Calculated properties

At the r²SCAN+rVV10 level, an O vacancy with added 2 H near the interface of amorphous HfO2 on monolayer WSe2 (d_int = 2.0 Å (in a-HfO2, from interface #1)) (remark: one site in one model; the same calculation in HSE06 missed its lab check) shows a thermodynamic charge transition level ε(+2/0) relative to the valence band maximum of monolayer WSe2 of 0.86 eV.